Calculated properties

We ran harmonic transition-state theory on r²SCAN+rVV10//rev-vdW-DF2 on *CH3C(CH)N → *CH3C(C)N + *H over Co(0001) (remark: the same calculation in rev-vdW-DF2 missed its lab check on barriers) and found that its log10(kf/s⁻¹) at 200 °C is 4.5, its log10(kf/s⁻¹) at 300 °C is 6.0, its log10(kf/s⁻¹) at 400 °C is 7.1 and its log10 of the backward rate constant in site⁻¹ s⁻¹ at 300 °C and unit coverages is 8.0.